Computed values

According to DFT (r2SCAN), face-centered cubic Au (under uniaxial strain of +1.5% in the [111] direction) (remark: doubtful: the cell may not be fully relaxed) has a 300 K lattice-scattering resistivity in the basal plane of 2.833 μΩ·cm, a phonon-limited resistivity along the c axis at 300 K of 3.057 μΩ·cm, an electron-phonon mass enhancement parameter λ of 0.213 and an electronic mean free path ℓ at 300 K of 30.45 nm. Experimentally, unstrained Au (Fm-3m) has an electron–phonon coupling constant of 0.13 (femtosecond pump-probe reflectivity). Experimentally, unstrained Au (fcc, Fm-3m) has a resistivity of 2.2 μΩ cm (293 K) and a resistivity of 2.35 μΩ cm (293 K).
According to DFT (r2SCAN), tetragonal AuPd2Pt in P4/mmm (constrained to the PtPd2Cu lattice) has a 300 K lattice-scattering resistivity in the basal plane of 4.561 μΩ·cm, a phonon-limited resistivity along the c axis at 300 K of 4.969 μΩ·cm, an electron-phonon mass enhancement parameter λ of 0.251 and an electronic mean free path ℓ at 300 K of 18.07 nm.
According to DFT-PBEsol, tetragonal MoSbTi in I4mm has a 300 K lattice-scattering resistivity in the basal plane of 60.79 μΩ·cm, a phonon-limited resistivity along the c axis at 300 K of 34.18 μΩ·cm, an electron-phonon mass enhancement parameter λ of 0.963 and an electronic mean free path ℓ at 300 K of 2.387 nm.
At the DFT (r2SCAN) level, SrGa3Al in I4mm (remark: doubtful) shows a 300 K lattice-scattering resistivity in the basal plane of 15.93 μΩ·cm, a phonon-limited resistivity along the c axis at 300 K of 52.73 μΩ·cm, an electron-phonon mass enhancement parameter λ of 0.353 and an electronic mean free path ℓ at 300 K of 11.63 nm.